Simulation summary

LaRh2SbAs(100) in P4/nmm (film thickness 6.6 Å) was studied in LDA, where its density of states within about 0.2 eV of the Fermi level equals 0.827 states/eV per atom. Mg2Ru2P(100) in P4/mbm (film thickness 9.0 Å) was studied in HSEsol, where its density of states within about 0.2 eV of the Fermi level equals 0.190 states/eV per atom. Sr2CaMg3(110) in P4/mmm (film thickness 5.7 Å) was studied in PBEsol, where its density of states within about 0.2 eV of the Fermi level equals 0.978 states/eV per atom. Within HSE06, the (110) surface of NbNi in P4/mmm (5.7 Å film) is found to have a density of states within about 0.2 eV of the Fermi level of 0.804 states/eV per atom. V3Se4(010) in C2/m (film thickness 5.0 Å) was studied in r²SCAN (remark: not the ground state), where its density of states within about 0.2 eV of the Fermi level equals 0.327 states/eV per atom, its spin polarisation near the Fermi level equals -29.81 % and its largest spin moment on one atom equals 2.221 μB. A 2D sheet of MgZnBi in C2/m (3 layers thick) was studied in rVV10, where its density of states within about 0.2 eV of the Fermi level equals 0.271 states/eV per atom. Be6NiZn in R-3m was studied in r²SCAN+rVV10, where its density of states within about 0.2 eV of the Fermi level equals 0.182 states/eV per atom. Within r²SCAN, HfNb2VC4(100) in I4/mmm (film thickness 4.4 Å) is found to have a density of states within about 0.2 eV of the Fermi level of 0.405 states/eV per atom. Within r²SCAN, the (110) surface of Sc4ZrRh5 in P4/mmm (6.8 Å film) is found to have a density of states within about 0.2 eV of the Fermi level of 0.558 states/eV per atom. Co3AuSn2(10-10) in P-3m1 (film thickness 3.7 Å) was studied in r²SCAN (remark: doubtful), where its density of states within about 0.2 eV of the Fermi level equals 0.644 states/eV per atom. Within LDA, a sheet of 1T-PdSe2 in P-3m1 (2 layers) is found to have a density of states within about 0.2 eV of the Fermi level of 0.425 states/eV per atom. A (10-10) film of Sc6Zr2Ag (about 15 Å thick (on the ordered crystal's own axes), with Lu for the outermost Sc) was studied in HSEsol, where its density of states within about 0.2 eV of the Fermi level equals 1.057 states/eV per atom.